Simulation summary

1. bare (10-10) face of AlN, C atom (in C6H18HfN3; bonded to 3 H and N; C-N 1.48 Å; one of 5 alike) of the adsorbed product of the step Hf(NMe2)4 → Hf(NMe2)3* + NMe2*, coverage 1.08 per nm²: r2SCAN on r2SCAN+rVV10 geometries (remark: the product may have lower forms) Bader charge of C (ground state) 0.27 e, Bader charge of C (with the core hole, counting its charge) -0.81 e, adsorbate's gain of Bader electrons with the core hole (which overstates the charge transfer) 0.17, range of the initial-state C 1s shifts over the like atoms (highest less lowest) 0.19 eV
2. 2×1 reconstructed (100) face of silicon with one OH and one hydrogen per dimer in a same-side arrangement along the row, after 3.4 OH groups per square nanometer are swapped for fluorine, recoil ejection of F from the surface, kick along the outward normal to the F atom, which has 1 F-Si bond to the surface and is outermost, 1.18 nm² cell at 0 K: r2SCAN+rVV10 on r2SCAN geometries (remark: the same calculation in r2SCAN missed its lab check on differences between elements' cohesive energies) frozen-atom removal energy (to take neutral F far away with every atom frozen) 5.84 eV
3. interstitial hydrogen in low-density amorphous InGaZnO4 (4.75 g/cm³), 168-atom sample no. 3, Fermi level at the conduction band minimum, against ½H2: HISS (remark: a learned potential made the glass; not checked against measurements) formation energy at the most stable site (charge +1) -0.92 eV, formation energy at the most stable site (charge -1, counting only the hydride at -1) -0.25 eV
4. intermetallic La3Ir2 (space group #148), r2SCAN structure: r2SCAN + Boltzmann transport with a constant mean free path (remark: this method missed its lab check; the structure isn't fully relaxed) apparent carrier density from the size of the mean Hall coefficient at 295 K 1.26 ×10²² cm⁻³, Hall mobility at 295 K per nm of mean free path 1.69 cm²/(V s)
5. one Ti atom adsorbed on 6% biaxially tensile-strained free-standing pristine graphene, at the transition state for passing through: r2SCAN+rVV10 distance from the sheet's mid-plane 0.15 Å, Bader charge of Ti 1.67 e, Hirshfeld moment of Ti 0.66 μB, net spin moment 2 μB, shortest Ti-C distance 1.95 Å, deformation energy of the sheet 10.24 eV
6. SiC (space group F-43m), in shear on (111) along [11-2], other stresses relaxed: DFT-r2SCAN distance between the Si-C neighbours that the load stretches most (at 38.5% shear strain) 1.973 Å, distance between the Si-C neighbours that the load stretches most (at 42% shear strain) 1.987 Å, distance between the Si-C neighbours that the load stretches most (at 45.5% shear strain) 1.997 Å, distance between the Si-C neighbours that the load stretches most (at 49% shear strain) 2.008 Å, distance between the Si-C neighbours that the load stretches most (at 52.5% shear strain) 2.008 Å
7. HCl(ads) on bare β-phase Mo2N(001), coverage 0.69 per nm², intact: vdW-DF2 (remark: the surface is metastable, as it has a lower form; at best metastable, as a reacted form is lower in r2SCAN+rVV10) shortest bond from adsorbate Cl to surface Mo 2.87 Å
8. amorphous InZnO_x (In/Zn = 5/1), O atom (bonded to 3 In at 2.07 to 2.22 Å), defect-free, quenched sample 2: HSE06 on r2SCAN geometries (remark: such values missed their lab check; a learned potential made the glass) quadrupole coupling C_Q of ¹⁷O 4.41 MHz
9. bare Rh(111) surface, C atom (in CO; bonded to O, and to 3 Rh of the surface; one of 2 alike) of reacted Mo(CO)6 (split into C4MoO4 (on Rh) and 2 × CO (on Rh)), coverage 1.01 per nm²: r2SCAN+rVV10 (remark: other products may be lower) bond length C-O 1.18 Å, shortest bond length C-Rh (to the surface) 2.04 Å, longest bond length C-Rh (to the surface) 2.09 Å, height above the adsorbate-free surface's top heavy atom 1.4 Å
10. the gas-phase dissociation Mo(EtCp)(CO)(NO) → Mo(EtCp)(NO) + CO: PBE0-D3(BJ)//ωB97X-D3(BJ) (remark: not checked against measurements; the double hybrid and the other functionals disagree; a ground state's spin is unsure) bond dissociation energy at 0 K 2.18 eV
11. a-In–Ga–Zn–O with cation ratio In:Ga:Zn = 10:1:1, In atom (bonded to 5 O at 2.02 to 2.26 Å), defect-free, quenched sample 4: LAK on r2SCAN geometries (remark: such values missed their lab check, which had only other elements; a learned potential made the glass) quadrupole coupling C_Q of ¹¹⁵In -368 MHz
12. gas-phase reaction Al(N(CH3)2)2(CH3O) → Al(N(CH3)2)(CH3N)(CH3O) + CH3: a collision-limit estimate on ωB97M(2)//PBE0-D3(BJ) with Lindemann falloff (remark: not checked against measurements) log10 of an upper bound on the rate constant in s⁻¹ (300 °C, in 100 Pa of N2) -14.0